Compound  Symmetry  System  Functional  Remark  Conduction band minimum below the vacuum level [eV]  experiment
Ga₂SeTe  -  two-dimensional (2D) nanosheet  DFT (r2SCAN)  doubtful  3.65  -
HfZrO4  P21/c  (001) surface, 5.4 Å film  DFT-PBE  -  3.16  -
(11-20) Ga₂NP surface  R3m, rhombohedral  5.3 Å film  DFT-PBEsol  -  4.53  -
LaYS₃ (lanthanum yttrium sulfide)  P3m1, trigonal  (11-20) slab, 4.5 Å film  DFT-PBEsol  -  2.91  -
(11-20) delafossite copper(I) gallium oxide surface  -  4.5 Å film  DFT (r2SCAN)  -  3.86  -
beta-gallium monoselenide  -  two-dimensional (2D) nanosheet, 1 layer  PBE+D3(BJ)+SOC  -  3.77  GaSe (phase not stated): electron affinity = 3.35 eV
Sb₂SnTe₄  -  Bi_Sb in a sheet, 1 in 8  WC  -  4.39  -
(10-10) wurtzite mercury(II) telluride surface  P6₃mc, hexagonal  8.0 Å film  PBEsol+D3  -  3.88  HgTe (F-43m): electron affinity = 5.5 eV